Simulation summary

## Al3CuGe2Mg3 (P-62m)
r2SCAN results
density of states within about 0.2 eV of the Fermi level: 0.282 states/eV per atom

## AlPdPt2Ti3Zn2 (Amm2)
PBEsol results
density of states within about 0.2 eV of the Fermi level: 0.586 states/eV per atom
shear modulus (Hill average): 81.02 GPa
Young's modulus (Hill average): 210.1 GPa
Poisson's ratio (Hill average): 0.296
longitudinal speed of sound in a polycrystal: 5.293 km/s
transverse speed of sound in a polycrystal: 2.847 km/s

## Pd4Pt4Zn(110) (I4/mmm), d_slab = 11.6 Å
PBEsol results
density of states within about 0.2 eV of the Fermi level: 1.204 states/eV per atom

## Ba2NaO6Ru, film with its surfaces parallel to the (110) planes, t ≈ 12 Å, outermost O atoms replaced with N
r2SCAN results
density of states within about 0.2 eV of the Fermi level: 0.318 states/eV per atom
largest spin moment on one atom: 0.596 μB

## Al4Cu3(11-20) (R-3m), d_slab = 5.6 Å
r²SCAN+D3(BJ) results
density of states within about 0.2 eV of the Fermi level: 0.378 states/eV per atom

## Ge2MoSi4Ti2(001) (C222), d_slab = 13.1 Å
HSEsol results
density of states within about 0.2 eV of the Fermi level: 0.512 states/eV per atom

## Cu3Au-type Ni3Pt(311), d_slab = 5.4 Å
HISS results
density of states within about 0.2 eV of the Fermi level: 0.181 states/eV per atom
spin polarisation near the Fermi level: 19.50 %
largest spin moment on one atom: 1.354 μB

## PtGeSb (P21/c), (010) surface, 12.9 Å film
r2SCAN results
density of states within about 0.2 eV of the Fermi level: 0.269 states/eV per atom